{"formula": "surface reaction CH3I* → CH3* + I* on the Al-terminated γ-TiAl(110) surface", "xc": "rev-vdW-DF2", "remark": "this method missed its lab check", "forward activation barrier from the adsorbed reactant [eV]": 0.61, "ETS relative to the gas-phase reactant [eV]": 0.18}
{"formula": "C2H2 adsorbed on the clean Ir(111) surface", "case": "coverage 0.98 per nm², intact", "xc": "r²SCAN+rVV10", "shortest C(adsorbate)-Ir(surface) bond length [Å]": 2.02, "maximum change in C–C bond length upon adsorption [Å]": 0.206, "maximum adsorption-induced C–H bond length change [Å]": 0.026}
{"formula": "a-Al2O3 with a surface OH coverage of 7.2 per nm²", "case": "reaction WCl5 → WCl4* + Cl*, 1.11 nm² cell, gas at 10 Pa", "xc": "transition-state theory on rev-vdW-DF2//r²SCAN+rVV10", "remark": "this method missed its lab check on sticking probabilities; a higher saddle may lie on the way; an unconfirmed saddle; includes a surface proton's move; one patch of a glass that a learned potential made; other bonds change too; the adsorbed molecule has a nearly broken bond; the slab has a lower form; with estimated vibrations", "log10(k/s⁻¹) from the adsorbed state at 250 °C": 8.1}
{"formula": "surface step CH3CHO(ads) → CH3CO(ads) + H(ads) on CsCl-structured RuSi(110) with mixed Ru/Si termination", "xc": "rev-vdW-DF2", "C–H distance in the transition state, breaking bond [Å]": 1.49, "ν‡ (magnitude of the imaginary frequency, fixed slab) [1/cm]": 480, "Bader charge on the adsorbate in the transition state (net) [e]": -0.33, "E_ZPE(TS) − E_ZPE(IS) [eV]": -0.14}
{"formula": "bare copper(110)", "case": "full inhibitor layer of aniline (bound by aniline → C6H6N* + ½ H2), 1.08 nm² cell, 3.7 molecules per nm²", "xc": "rev-vdW-DF2//r²SCAN+rVV10", "remark": "r2SCAN+rVV10 missed its lab check on layers' densities and losses", "mean energy of reaction per molecule [eV]": -0.86, "reaction energy for reinstating the most weakly bound molecule in the layer [eV]": -0.91}
{"formula": "the gas-phase dissociative ionization e⁻ + MoBr5 → MoBr4⁺ + Br + 2 e⁻", "xc": "PBE0-D3(BJ)//ωB97X-D3(BJ)", "remark": "not checked against measurements", "minimum energy thermochemically required for the reaction at 0 K [eV]": 9.67}
{"formula": "polar orthorhombic (Pca21) HfO2 with Sr on 3.12% of the cation sites and compensating vacancies on 1.56% of the O sites", "case": "(001) film at -1% biaxial strain, one quasi-random Hf31SrO63 cell, single domain, axis 1 the long one and 3 along the polarization as counted from fluorite", "xc": "PBEsol", "remark": "not checked against measurements", "elastic constant C11 [GPa]": 406, "elastic constant C22 [GPa]": 377, "elastic constant C33 [GPa]": 386, "elastic constant C23 [GPa]": 132, "elastic constant C13 [GPa]": 129, "elastic constant C12 [GPa]": 168}
{"formula": "adlayer of CN on the Si termination of Mo3Si(110)", "case": "1.35 nm² cell", "xc": "r²SCAN+rVV10//rev-vdW-DF2", "remark": "not checked against measurements; the surface itself rearranges", "mean formation energy per adsorbate at 8.9 per nm², referenced to CH4(g), NH3(g) and H2(g) [eV]": 2.99}
{"formula": "SiH4 adsorbed on bare Co(0001)", "case": "coverage 1.19 per nm², reacted: split into SiH3 (on Co) and H (on Co), 1 Si-H bond opened", "xc": "r²SCAN+rVV10", "total Bader charge of the atoms originally in the adsorbate [e]": -0.38, "Δφ upon adsorption [eV]": -0.45, "modulus of the adsorbate's Hirshfeld-projected spin magnetic moment [μ_B]": 0.07}
{"formula": "electron-impact ion-pair formation from gas-phase AgCl(C2H4) giving Ag(C2H4)⁺ and Cl⁻", "xc": "B2GP-PLYP-D3(BJ)//ωB97X-D3(BJ)", "remark": "not checked against measurements", "minimum energy thermochemically required for the reaction at 0 K [eV]": 6.70}
{"formula": "CCCHCC(a) → CHCC(a) + C2(a), NiAl(110), Al/Ni termination", "xc": "rev-vdW-DF2", "remark": "this method missed its lab check", "forward activation barrier from the adsorbed reactant [eV]": 1.71}
{"formula": "an O vacancy in amorphous In-Ga-Zn oxide (In:Ga:Zn = 4:2:3)", "case": "168-atom sample no. 5", "xc": "HISS + transition-state theory with r²SCAN prefactors", "remark": "a learned potential made the glass; not checked against measurements", "Ea from an Arrhenius fit of the defect diffusivity over 100–400 °C, charge state +2 [eV]": 1.73, "log10 of the Arrhenius prefactor of the diffusivity in cm²/s for charge +2 between 100 and 400 °C": -0.6}
{"formula": "elementary step CHNH* → CH* + NH* on θ-CuAl2(001) with Al termination", "xc": "rev-vdW-DF2", "remark": "not checked against measurements", "reaction energy with each species adsorbed separately [eV]": -1.43}
{"formula": "Pca2_1 HfO2 (101) slab in vacuum (12 cation layers)", "case": "polar axis c, with 3 H2O taken up on each face and 1 × (H⁺ taken off on the positive face and H⁺ added on the negative face) per 36 Å² cell", "xc": "r²SCAN on r²SCAN+rVV10 geometries", "remark": "not checked against measurements", "specific surface energy (mean of both faces, relative to the crystal and free H2O at 0 K) [J/m²]": -0.1, "formation energy relative to monoclinic P21/c bulk and gas-phase H2O at 0 K [meV per cation]": 33.7, "energy of the uncleaved crystal above the bulk monoclinic phase (space group P21/c) [meV per cation]": 61.7, "cumulative H2O adsorption energy per cell on the initially bare film (negative if energetically favoured) [eV]": -10.817}
{"formula": "2H-WSe2", "case": "Pt at the W position, with the pure elements as reservoirs", "xc": "HSE06", "remark": "a hybrid suits this metal reservoir poorly; not checked against measurements", "formation energy with the Fermi level at midgap [eV]": 3.60, "preferred defect charge q with the electron chemical potential at mid-gap [e]": -1, "formation energy in the 0 charge state with the Fermi level at the valence band maximum [eV]": 3.60, "formation energy in the -1 charge state with the Fermi level at the valence band maximum [eV]": 4.36, "formation energy in the -2 charge state with the Fermi level at the valence band maximum [eV]": 5.78}
{"formula": "an isolated pair of neutral Si and Cl atoms", "case": "lowest electronic state found, relative to the separate atoms", "xc": "scalar-relativistic CCSD(T)", "remark": "not checked against measurements", "pair interaction energy at an interatomic distance of 0.9 Å [eV]": 101.8, "pair interaction energy at an interatomic distance of 1 Å [eV]": 68.67, "pair interaction energy at an interatomic distance of 1.1 Å [eV]": 44.40, "pair interaction energy at an interatomic distance of 1.2 Å [eV]": 27.12, "pair interaction energy at an interatomic distance of 1.3 Å [eV]": 15.40, "pair interaction energy at an interatomic distance of 1.4 Å [eV]": 7.686}
{"formula": "bcc Mo(211) roughened by a half-monolayer strip of its own atoms between two straight steps", "case": "steps about 13.4 Å apart, 73 Å² surface cell", "xc": "PBEsol + Boltzmann transport", "remark": "the same calculation in r2SCAN missed its lab check", "complement of the specularity parameter, 1 - p (0 for specular scattering)": 0.566, "resistivity size-effect coefficient per surface, Δρ × t, thick-film limit, average over current directions [μΩ cm nm]": 6.30, "surface-induced resistivity increment times thickness, Δρs·d, per surface (thick film, step-parallel transport along [1-1-1]) [μΩ cm nm]": 4.29, "thick-film resistivity increase times thickness per surface for current along [01-1], perpendicular to the steps [μΩ cm nm]": 8.34}
{"formula": "the gas-phase dissociation GaBr3(OMe2) → GaBr3 + Me2O", "xc": "r²SCAN-D4//ωB97X-D3(BJ)", "remark": "not checked against measurements", "bond dissociation energy D_0 [eV]": 0.95}
{"formula": "gaseous ZnMe(NHMe)", "case": "name: methyl(methylamido)zinc", "xc": "CCSD(T)//ωB97X-D3(BJ)", "remark": "not checked against measurements", "IE_v [eV]": 8.13, "adiabatic ionisation potential (AIP) [eV]": 7.94}
{"formula": "Si(110) surface with all other sites capped by H", "case": "band of the wag of SiH2 bonded to two Si (one mode per cell) at the reacting site before the step Si2H5* → SiH* + SiH4(g) (at two bonded surface atoms (Si-Si2H5 and Si-H)), 1.3 nm² cell", "xc": "rev-vdW-DF2", "harmonic wavenumber [1/cm]": 673}
{"formula": "tetragonal Mn-doped PbTiO3 with the Mn_Ti–V_O pair sitting at its 180° (100) domain wall", "case": "with a and b clamped to SrTiO3, charge 0, defect at (0.5, 0.5, 0.5) and (0.5, 0.5, 0) of the non-polar parent's cell, one defect per 65 Å² of wall", "xc": "r²SCAN+rVV10", "remark": "not checked against measurements; the defect partly reverses its neighbours; the wall slides freely from some places; the wall is held partway through a step, so it depends on the defects' spacing", "binding energy between defect and domain wall, Eb > 0 for attraction [eV]": 0.051}
{"formula": "Mg–Rb pair (neutral atoms, isolated)", "case": "lowest electronic state found, relative to the separate atoms", "xc": "scalar-relativistic PBE0", "remark": "not checked against measurements", "pair interaction energy at an interatomic distance of 0.2 Å [eV]": 8463.7, "pair interaction energy at an interatomic distance of 0.25 Å [eV]": 5297.2, "pair interaction energy at an interatomic distance of 0.3 Å [eV]": 3461.2, "pair interaction energy at an interatomic distance of 0.35 Å [eV]": 2359.2, "pair interaction energy at an interatomic distance of 0.4 Å [eV]": 1676.9, "pair interaction energy at an interatomic distance of 0.45 Å [eV]": 1236.6}
{"formula": "4H-SiC(0001), with one OH on each top Si atom", "case": "ordered monolayer of the silanetriol C8H20O3Si (O-H* + R-Si(OH)3 → O-Si(OH)2R* + H2O, R = octyl), 3.49 molecules per nm², 2 per cell", "xc": "rev-vdW-DF2", "remark": "this kind of calculation missed its lab check; on the hexagonally stacked one of this polytype's two terraces; the silanes aren't cross-linked", "film thickness from the topmost atom of the uncoated substrate to the topmost atom of the monolayer, ignoring hydrogen [Å]": 9.7}
{"formula": "amorphous WO3, OH coverage 4.1 nm⁻² (native WOx model)", "case": "reaction Mo(C6H6)2 → Mo(C6H6)* + C6H6, 1.46 nm² cell, gas at 10 Pa", "xc": "transition-state theory on HSE06-D3(BJ)//r²SCAN+rVV10", "remark": "r2SCAN+rVV10 missed its lab check on sticking probabilities; a lower path may exist; an electron probably moves on adsorption; an upper limit; from a constrained structure, not a true saddle; its electronic state is in doubt; may be too low, as electrons probably enter the slab's coarsely sampled conduction band; one patch of a glass that a learned potential made; the adsorbed molecule is an ion; with estimated vibrations", "Arrhenius Ea of the reaction from the adsorbed state at 250 °C [eV]": 1.42, "log10(k/s⁻¹) from the adsorbed state at 250 °C": -1.3}
{"formula": "oxygen vacancy near the a-Al2O3/a-InGaZnO4 interface", "case": "1.5 Å into the amorphous InGaZnO4 from interface 1", "xc": "TASK", "remark": "one site in one model; shallow levels aren't counted; a nearby site is lower; a lower state of another sort isn't counted; the carrier is trapped on other atoms nearby; a lower structure may be missing", "energetically favored charge state with the Fermi level at the top of the valence band of amorphous InGaZnO4 [e]": 2, "thermodynamically stable charge state for EF at the a-InGaZnO4 CBM [e]": 0.00}
{"formula": "a-In–Ga–Zn–O with cation ratio In:Ga:Zn = 1:1:4", "case": "In atom (with a share of the trapped electrons; neighbours O at 2.08, 2.18, 2.20 and 2.32 Å; nearest metal Zn at 3.10 Å; 3.29 Å from the defect) at an O vacancy holding one H (charge -1; as H on metal; the missing O was bonded to 4 Zn; nearest metals Zn at 1.9 Å, Zn at 2.1 Å, Zn at 2.1 Å, Zn at 2.8 Å and Zn at 3.0 Å)", "xc": "r²SCAN", "remark": "not checked against measurements; a learned potential made the glass; it may ionize in a larger cell; metals trap two of the electrons, and in HSE06 such forms are almost never as stable as charge +1; without the cell's charged background, about 0.2 eV higher per unit of positive charge; with the core hole its sign may differ", "initial-state contribution to the In 1s binding energy shift from the average over In atoms in the defect-free film [eV]": 0.13, "initial-state In 1s core-level binding energy shift relative to the same atom in the defect-free structure [eV]": 0.16}
{"formula": "gaseous Sn(tBu)(NMe2)2", "case": "name: (tert-butyl)bis(dimethylamido)tin", "xc": "ωB97M-V without VV10//ωB97X-D3(BJ)", "remark": "not checked against measurements", "average static electronic dipole polarizability [Å^3]": 26.1}
{"formula": "Sb_Sn in a puckered SnS single layer without substrate", "xc": "dielectric-dependent range-separated hybrid r²SCAN", "remark": "one charge is never the lowest in HSE06 (negative U); such values missed their lab check", "transition level ε(0/+1) measured from the VBM [eV]": 1.99, "transition level ε(0/+1) measured down from the CBM [eV]": 1.09, "CTL (+1/0) w.r.t. vacuum [eV]": -3.68, "transition level ε(−1/0) measured from the VBM [eV]": 1.87, "transition level ε(−1/0) measured down from the CBM [eV]": 1.22, "CTL (0/-1) w.r.t. vacuum [eV]": -3.80}
{"formula": "molecular N2 trapped interstitially in an amorphous In/Ga/Zn oxide, In:Ga:Zn = 3:1:1", "case": "at a site beside a void where it rests at charge 0 as an N2 molecule, with N bonded to no metal, and N bonded to In at 2.59 Å, Fermi level at the conduction band minimum, against N2 gas", "xc": "HSE06", "remark": "a learned potential made the glass; not checked against measurements; without dispersion; one site in one model", "ΔEf (charge 0) [eV]": 1.71}
{"formula": "hydrogen-passivated (2×1) reconstruction of the germanium (001) surface, outside the reaction site", "case": "reaction GeH4(g) → GeH3* + H* (dissociative adsorption) at the two atoms of one dimer (bare Ge and bare Ge), 2.56 nm² cell", "xc": "HSE06-D3(BJ)//r²SCAN+rVV10", "remark": "r2SCAN+rVV10 missed its lab check on barriers", "transition-state energy relative to the adsorbed state [eV]": 0.66, "apparent activation energy (TS relative to the separated reactants) [eV]": 0.19, "reverse barrier [eV]": 2.12, "overall activation energy, largest rise from any state to a later one [eV]": 0.66}
{"formula": "BBB* dissociation to B2* + B* at the (211) surface of rhodium", "xc": "r²SCAN+rVV10//rev-vdW-DF2", "remark": "the same calculation in rev-vdW-DF2 missed its lab check; the surface itself rearranges; the saddle has no imaginary mode on a rigid slab; the slab's lower magnetic state isn't used", "forward activation barrier from the adsorbed reactant [eV]": 0.21}
{"formula": "ionizing collision of an electron with a free BrCN molecule producing CN + Br⁺ + 2e", "case": "parent molecule: cyanogen bromide", "xc": "r²SCAN-D4//ωB97X-D3(BJ)", "minimum energy thermochemically required for the reaction at 0 K [eV]": 15.65}